DFT results

## tetragonal Pu$_{2}$Pd$_{2}$In (P4/mbm)
r2SCAN results
states at the Fermi level: 1.07 per eV per atom

## orthorhombic Hf$_{4}$Ni$_{3}$Rh (Pmm2)
r2SCAN results
states at the Fermi level: 0.65 per eV per atom

## tetragonal CaPd$_{2}$Ag (P4/mmm)
r2SCAN results
states at the Fermi level: 0.27 per eV per atom

## tetragonal ZrV (P4/nmm)
r2SCAN results
states at the Fermi level: 0.93 per eV per atom

## MnCuZnGa (Pmmm)
r2SCAN results
states at the Fermi level: 0.26 per eV per atom

## orthorhombic YMg$_{2}$ZnSn$_{2}$ (Pmc2$_{1}$)
r2SCAN results
states at the Fermi level: 0.37 per eV per atom

## Pd3CuAl2 (P4/mmm)
r2SCAN results
states at the Fermi level: 0.35 per eV per atom

## tetragonal Ta$_{2}$VMn$_{3}$ (P4/mmm)
r2SCAN results
states at the Fermi level: 0.24 per eV per atom